Computed values

wurtzite gallium nitride, pair made of a beryllium-on-gallium substitution and an arsenic-on-nitrogen substitution, charge +1, Cs symmetry, local vibrational mode: the 3rd highest of 7, mostly of atoms other than the defect's Be, in a phonon gap; r2SCAN meta-GGA (remark: the structure may be metastable in r2SCAN; the structure changed as it relaxed); fractional contribution to the mode's kinetic energy from the larger contributor of 2 nitrogen atoms 1.70 Å from the defect's beryllium: 0.34; kinetic energy distribution (KED) fraction for the more weakly contributing of 2 N atoms located 1.70 Å from the defect Be: 0.25; fraction of the mode's kinetic energy on one N atom 1.71 Å from the defect Be atom: 0.06; fraction of the mode's kinetic energy localized on the defect's Be atom: 0.05